Simulation summary

brookite TiO2(001) (Pbca, free-standing slab, 6 cation layers), indexing cell 9.2 Å × 5.4 Å × 5.1 Å, HF uptake of 5 per 50 Å² per side by r²SCAN on r²SCAN+rVV10 geometries (remark: not checked against measurements; these methods wrongly put other TiO2 phases below rutile) -> energy relative to the bulk rutile (P42/mnm) phase and free HF at 0 K -329.3 meV per cation, energy of the crystal that it was cut from relative to the bulk rutile (P42/mnm) phase -28.7 meV per cation